With HSE, we obtain for a pair made of Ga substituting for Al and La substituting for Al in α-Al$_2$O$_3$ [R$\bar{3}$c] (charge -1, spin 1/2, about C1 symmetry, nucleus: La with 10 O at 2.13 to 3.04 Å, part of the defect, 3.31 Å from the atom with the most spin) (remark: this charge is never the stable one; the isotropic part lacks core polarization) a ¹³⁹La Fermi contact hyperfine coupling of 12.3 MHz and an anisotropic HF constant b of ¹³⁹La (defined by A∥ = a + 2b) of 0.64 MHz. Calculations on a pair made of Y substituting for La and an O vacancy defect in A-La$_2$O$_3$ (charge -1, spin 1/2, on the O site with 6 La at a mean 2.73 Å, about C1 symmetry, nucleus: La with 7 O at 2.37 to 2.91 Å, 3.73 Å from the atom with the most spin) with DD-PBE0 on HSE06 geometries (remark: this charge is never the stable one; the defect's images may have set the spin's place; the isotropic part lacks core polarization) yield a ¹³⁹La Fermi contact hyperfine coupling of -7.77 MHz and an anisotropic HF constant b of ¹³⁹La (defined by A∥ = a + 2b) of 4.24 MHz. With PBEsol on HSE06 geometries, we obtain for a pair made of La substituting for Zr and an O vacancy defect in ordered Hf$_{0.5}$Zr$_{0.5}$O$_2$ [Pc] (polar orthorhombic phase, Hf and Zr in alternate (001) planes, charge 0, spin 1/2, on the O site with 1 Hf and 2 Zr at a mean 2.11 Å, about C1 symmetry, nucleus: La with 7 O at 2.30 to 2.81 Å, part of the defect, 3.71 Å from the atom with the most spin) (remark: the isotropic part lacks core polarization) a ¹³⁹La Fermi contact hyperfine coupling of 354 MHz and an anisotropic HF constant b of ¹³⁹La (defined by A∥ = a + 2b) of 41.6 MHz.